sapphire (Al₂O₃), O vacancy neighboring Si incorporated on the Al sublattice, charge 0, spin 1/2, about C1 symmetry, nucleus: O with 4 Al at 1.84 to 2.04 Å, 4.18 Å from the atom with the most spin by hybrid DFT (HSE06) (remark: this charge is never the stable one) → l = 1 component of the spin population in the atom's PAW sphere 0.025 electrons
clean (0001) surface of cobalt, MoCl5 adsorbed on a full inhibitor layer of acetic acid (bound by AcOH → C2H3O2* + ½ H2; 6.8 per nm²), less one molecule per cell,, 1.47 nm² surface unit cell by optB88-vdW//r2SCAN+rVV10 (remark: not checked against measurements; it binds more strongly between the inhibitors; the adsorbed precursor is ionized, so this holds only at about one per cell) → non-dissociative adsorption energy (negative if bound) -1.72 eV
AlN(0001), with NH2 on three in four of the top Al atoms and NH3 on the rest, B atom (bonded to 3 Cl, and to N of the surface) of intact adsorbed BCl3, coverage 1.00 per nm² by HSE06 ΔSCF on r2SCAN+rVV10 geometries (remark: not checked against measurements; the slab has an unscreened polarization field) → boron 1s core-electron binding energy shift (ΔCEBE) from B bonded to 3 Cl in gaseous BCl₃ -3.53 eV
monoclinic HfO₂, space group P21/c, on a (111) polar-phase template at +1% epitaxial strain, each phase in its own minimum-energy orientation by DFT (LDA) (remark: not checked against measurements) → ΔE vs. polar Pca21 film 22.6 meV per formula unit
clean (110) surface of molybdenum, reaction MoCl5 → MoCl4* + Cl* at a full inhibitor layer of butylphosphonic acid (bound by BuPO3H2 → PC4H10O3* + ½ H2; 5.9 per nm²), 1.54 nm² surface unit cell, gas-phase pressure of 10 Pa by transition-state theory on r2SCAN+rVV10 (remark: not checked against measurements; each molecule is taken to wait as the bound ion; from a constrained structure, not a true saddle; the adsorbed precursor is ionized, so this holds only at about one per cell; with estimated vibrations) → log10 of the frequency factor for reaction of the adsorbed molecule in s⁻¹ at 400 °C 12.0, decadic logarithm of the rate coefficient in s⁻¹ for reaction out of the adsorbed state at 400 °C -44.4
CH₂OH* → HCHO* + H* step on the Si-terminated RhSi(011) slab (MnP prototype, axes b < a < c) by r2SCAN+rVV10//rev-vdW-DF2 (remark: the same calculation in rev-vdW-DF2 missed its lab check) → energy barrier for the surface reaction from the adsorbed initial state 0.71 eV
amorphous SiO2 with 4.1 OH per nm², reaction tBuCOOH → O2CtBu* + H* (by O-H scission, opening one of the surface's Si-O bonds; tBuCOOH = pivalic acid), 1.45 nm² cell, gas at 10 Pa by transition-state theory on HSE06-D3(BJ)//r2SCAN+rVV10 (remark: r2SCAN+rVV10 missed its lab check on sticking probabilities; one patch of a glass that a learned potential made; the slab has a lower form; with estimated vibrations) → decadic logarithm of the rate coefficient in s⁻¹ for reaction out of the adsorbed state at 250 °C -0.1
gas-phase abstraction from MoOCl₄ by atomic hydrogen to form MoOCl₃ and HCl by ωB97X-D3(BJ) → ΔS‡(298 K, 1 bar) relative to separated reactants on the doublet surface -78.9 J/(mol K), change in zero-point energy on going from the free reactants to the doublet transition state 2.4 kJ/mol
low-density amorphous structure of InGaZnO₄ at 5.53 grams per cubic centimetre, O atom (of those within 4 Å) whose 1s level changes most at an O vacancy holding one H (charge +1) by HSE06 ΔSCF on r2SCAN geometries (remark: not checked against measurements; a learned potential made the glass; without the cell's charged background, about 0.2 eV higher per unit of positive charge; some sites aren't minima in HSE06; some sites include a lasting rearrangement of the glass) → mean shift in O 1s core-electron binding energy (ΔCEBE) across 24 sites, measured from the oxygen average in the defect-free film 0.17 eV, ΔBE(O 1s) relative to the O mean in the defect-free film (min of 24 sites) -0.88 eV, ΔBE(O 1s) relative to the O mean in the defect-free film (max of 24 sites) 1.46 eV, mean core-level binding-energy shift ΔEB of O 1s (4 sites bonded to 3 In and 1 Zn, zero at the O average of the defect-free film) -0.04 eV, O 1s BE shift vs. the defect-free film's O mean (average of the 5 sites with 1 In, 1 Ga, and 1 Zn nearest neighbors) -0.03 eV
gaseous Ru(EtCp), name: (ethylcyclopentadienyl)ruthenium by B2GP-PLYP-D3(BJ)//ωB97X-D3(BJ) → vertical IP 5.43 eV
4H-SiC, N incorporated on the C sublattice neighboring N incorporated on the C sublattice, 4H polytype, charge 0, Cs symmetry, local vibrational mode: the highest of 2, in a phonon gap by DFT (r2SCAN) → E_kin(atom)/E_kin(mode) for the defect N farther from its nearest Si 0.53, squared amplitude of the normalized mass-weighted eigenvector on a Si atom 1.83 Å from the defect N 0.09, squared amplitude of the normalized mass-weighted eigenvector on a Si atom 1.84 Å from the defect N 0.07, fraction of the mode's kinetic energy on a nearby C atom 0.07, angle of the vibration direction to the c-axis for the defect's nitrogen atom with the greater distance to its nearest silicon neighbor 81 degrees
Rh(111) slab (space group Fm3̄m, #225), without surface reconstruction by DFT-PBEsol (remark: not checked against measurements) → surface energy per unit area 2.44 J/m^2
water interstitial (H2O or 2 OH) in amorphous In-Ga-Zn oxide of atomic ratio In:Ga:Zn = 1:2:1, at a site beside a void where it rests at charge 0 as two hydroxyls, with O bonded to Ga at 1.88 Å, Ga at 1.90 Å, and O bonded to Ga at 1.98 Å, Ga at 2.00 Å, Fermi level at the conduction band minimum, against water vapour by DD-PBE0 (remark: a learned potential made the glass; not checked against measurements, and a related check on crystals missed; without dispersion; one site in one model) → formation energy in charge state 0 -1.14 eV
an adatom of H on free-standing monolayer 1T-ZrS2 by hybrid DFT (HSE06) (remark: depends on the cell's size; not checked against measurements) → neutral-state formation energy with gaseous H₂ as the reference phase 0.88 eV
clean (111) surface of copper, reaction Hf(NMe2)4 → C8H23HfN4* + H* (by C-H scission; Hf(NMe2)4 = tetrakis(dimethylamido)hafnium) at a full inhibitor layer of HCOOH (bound by HCOOH → CHO2* + ½ H2; 6.7 per nm²), less one molecule per cell,, 1.48 nm² surface unit cell, gas-phase pressure of 10 Pa by transition-state theory on r2SCAN+rVV10 (remark: not checked against measurements; an unconfirmed saddle; assumes that the H is carried off; the inhibitors move aside, over an unknown barrier; with estimated vibrations) → base-10 logarithm of the per-site net rate in s⁻¹ at 150 °C, assuming no competing reactions 4.1, base-10 logarithm of the per-site net rate in s⁻¹ at 250 °C, assuming no competing reactions 4.1, base-10 logarithm of the per-site net rate in s⁻¹ at 350 °C, assuming no competing reactions 3.7
(2×1)-reconstructed Si(100) with each dimer atom capped by a single H compared with amorphous SiO₂ bearing 4.1 OH/nm², initial uptake of SiH3Cl with no inhibitor, precursor gas at 10 Pa by transition-state theory on HSE06-D3(BJ)//r2SCAN+rVV10 (no better than guessing on published processes) (remark: r2SCAN+rVV10 missed its lab check on sticking probabilities; first steps on ideal surfaces, not a film's selectivity; one patch of a glass that a learned potential made; the slab has a lower form; this approach missed its lab check on selectivity) → base-10 logarithm of the ratio of uptake rates on H-passivated Si versus SiO₂ at 400 °C -5.7, base-10 logarithm of the ratio of uptake rates on H-passivated Si versus SiO₂ at 500 °C -4.7, base-10 logarithm of the ratio of uptake rates on H-passivated Si versus SiO₂ at 600 °C -4.0
a-InGaZnO (In:Ga:Zn = 4:2:3), In atom (bonded to 5 O; 3.87 Å from the defect) at an O vacancy (charge 0; the missing O was bonded to 4 In; nearest metals In at 2.2 Å, In at 2.2 Å, In at 2.4 Å, In at 2.4 Å and In at 3.1 Å) by LAK on r2SCAN geometries (remark: such values missed their lab check, which had only other elements; a learned potential made the glass) → QCC C_Q for In-115 254 MHz
a-InGaZnO (In:Ga:Zn = 1:1:2), O vacancy (charge +1; the missing O was bonded to 2 In and 1 Ga; nearest metals Ga at 1.8 Å, In at 2.2 Å, In at 2.2 Å, Ga at 3.3 Å and Ga at 3.5 Å) by LAK on r2SCAN geometries (remark: not checked against measurements; a learned potential made the glass; it may ionize in a larger cell; this form is never the stable one in HSE06) → second-moment width √M2 of the full In, Ga and H ESR hyperfine envelope 92.4 mT, rms width of the whole ESR spectrum from In, Ga and H hyperfine coupling with the dominant nucleus omitted 48.1 mT, spin PR (fraction of the ~160-atom supercell) 0.087
(Bi, Ta) co-doped anatase TiO₂ (1 Bi_Ti + 1 Ta_Ti in 8 f.u.), lowest-energy configuration found, zero stress by HSE06 on r2SCAN+rVV10 geometries (remark: the same calculation in r2SCAN+rVV10 missed its lab check; these methods wrongly put other TiO2 phases below rutile) → total energy referenced to the rutile polymorph -120.3 meV per formula unit
CH₃NH₂* → CH₂NH₂* + H* on Ru(0001) by RPBE//rev-vdW-DF2 → energy barrier for the surface reaction from the adsorbed initial state 0.92 eV, ETS relative to the gas-phase reactant 0.29 eV
oxygen vacancy (V_O) in the vicinity of the HfO₂/Ge(001) interface, 0.4 Å into the amorphous HfO2 from interface 1, the upper (001) face of Ge against HfO2, total charge +1, reaction: H in the O vacancy → the vacancy + H on a nearby anion by HISS (remark: one path at one site in one model; may include a change elsewhere in the stack; not checked against measurements) → Ea,fwd 0.86 eV, reverse energy barrier 2.40 eV, reaction energy -1.54 eV
gas-phase dissociation MoCl3(NCMe)⁻ → MoCl2(NCMe)⁻ + Cl, NCMe: acetonitrile by ωB97M-V//ωB97X-D3(BJ) (remark: not checked against measurements; a ground state's spin is unsure) → 0 K dissociation energy 3.63 eV
H at an O vacancy site in amorphous Ga Zn oxide with Ga and Zn in the atomic ratio 2:1, averaged over sites by DFT (r2SCAN) (remark: a learned potential made the glass; not checked against measurements; the RPA puts such levels lower in energy; some of its traps are shallow in r2SCAN, and may ionise in a larger cell) → (+/-) CTL below the CBM -0.47 eV, energy of the conduction band minimum relative to the (+1/-1) transition level, after any downhill hop at each charge -0.51 eV
clean (110) surface of tungsten, reaction [C5H14NSi]* + Si2Cl6 → Cl* + [C5H14NSi]Si(SiCl3)Cl2* at a full inhibitor layer of (dimethylamino)trimethylsilane (bound by SiMe3(NMe2) → SiC5H14N* + ½ H2; 2.0 per nm²), 1.48 nm² surface unit cell by r2SCAN+rVV10 (remark: not checked against measurements; an unconfirmed saddle) → ΔETS (vs. separated reactants) 0.55 eV, activation barrier relative to the adsorbed state 1.02 eV